formula & symmetry & expt. & functional & remark & result \\
\hline
CoPO$_3$F & Cmc2$_1$, #36 & - & r2SCAN+U+rVV10 & - & calculated bandgap 3.56 eV \\
Mn$_2$Ra$_5$O$_9$ & Imm2, #44 & - & r2SCAN+U & - & atomic volume 17.3 A^3/atom \\
BaZrF6 & R-3 & - & DFT (PBE) & - & calculated bandgap 6.59 eV \\
Au3BO3 & R-3c & - & r2SCAN meta-GGA & - & enthalpy of formation -0.84 eV/atom \\
TlCe$_2$ & I4/mcm, #140 & - & r2SCAN meta-GGA & - & atomic volume 33.1 A^3/atom \\
orthorhombic perovskite AlScO$_3$ & - & - & r2SCANh & - & total magnetic moment per atom 0.00 Bohr magnetons per atom \\
Ni$_3$NaO$_6$ & C2/m, #12 & - & r2SCAN+U & - & maximum local moment m$_{max}$ 2.04 Bohr magnetons; saturation magnetisation μ_0M_s 0.30 T \\
CrAl$_3$O$_6$ & R3, #146 & - & DFT (PBE) & - & shear modulus 134 GPa; modulus of elasticity in tension 336 GPa \\
NiKP & P4/nmm, #129 & - & r2SCAN+rVV10 & - & total magnetic moment per atom 0.00 Bohr magnetons per atom \\
K2NiF4-type Rb2MgF4 & I4/mmm & - & HSE06 hybrid DFT & - & enthalpy of formation -3.21 eV/atom \\
α-Bi$_2$Pd & - & density = 11.5 g/cm³ (froodite, synthetic, measured) & r2SCAN meta-GGA & - & density ρ 11.31 g/cm3; cohesive energy 3.08 eV/atom; total density of states (TDOS) at E$_F$ 0.363 per eV per atom \\
InFe$_{13}$Pr$_6$ & I4/mcm, #140 & - & r2SCAN meta-GGA & 4f moments left out; the magnetic order is undecided & total magnetic moment per atom 0.00 Bohr magnetons per atom \\